Simulation summary

- stannite copper cadmium germanium selenide, -4.5% biaxial strain in the (100) plane: PBEsol+D3(BJ) elastic strain energy 16.39 meV/atom, average in-plane normal stress (+ tensile, − compressive) -2.441 GPa
- NbTa₆W₅ (Immm), -1% biaxial strain in the (001) plane: PET-OMAD-S (machine-learned potential) elastic strain energy 2.435 meV/atom, average in-plane normal stress (+ tensile, − compressive) -2.408 GPa
- S₂Se₂SnZr (P3m1), +2.4% biaxial strain in the (0001) plane, other dimensions held: PET-MAD-S 1.6+D3(BJ) (machine-learned potential) elastic strain energy 13.78 meV/atom, average in-plane normal stress (+ tensile, − compressive) 3.543 GPa
- Hf₂N₃W₂ (Imm2), -2% biaxial strain in the (010) plane: MACE-MPA-0 (machine-learned potential) elastic strain energy 16.45 meV/atom, average in-plane normal stress (+ tensile, − compressive) -11.54 GPa
- Ga₆S₃Se₂Te (P3m1), +0.5% uniaxial strain along [1-100]: PET-OMat-S+D3(BJ) (machine-learned potential) elastic strain energy 0.157 meV/atom, tension-positive uniaxial stress 0.419 GPa
- Ag₂HfRb₂Te₄ (C2/m), +2% biaxial strain in the (001) plane, other dimensions held: GGA-PBEsol elastic strain energy 5.394 meV/atom, average in-plane normal stress (+ tensile, − compressive) 1.363 GPa
- Fe₄ReV (F-43m), -1% biaxial strain in the (001) plane: DFT-LDA elastic strain energy 3.621 meV/atom, average in-plane normal stress (+ tensile, − compressive) -5.291 GPa
- dilithium metasilicate (Li₂SiO₃) (Cmc2₁), +1.2% uniaxial strain along [010]: DFT-LDA elastic strain energy 0.473 meV/atom, tension-positive uniaxial stress 1.354 GPa
- Ti3VO8 (C222), -1.5% biaxial strain in the (100) plane: PET-OMat-S (machine-learned potential) elastic strain energy 3.349 meV/atom, average in-plane normal stress (+ tensile, − compressive) -3.062 GPa
- Co₂Si₃Ti₃ (Cmcm), +2.4% uniaxial strain along [010]: PET-OMat-S (machine-learned potential) elastic strain energy 3.889 meV/atom, tension-positive uniaxial stress 3.765 GPa
- BSb₂Sc₄ (I4/mmm), -3% biaxial strain in the (100) plane: r²SCAN (remark: doubtful) elastic strain energy 27.04 meV/atom
- HfTeHI (R3m), +6.75% shear strain between [1-100] and [0001]: PET-OMAD-S+D3(BJ) (machine-learned potential) elastic strain energy 7.864 meV/atom, shear stress τ 1.871 GPa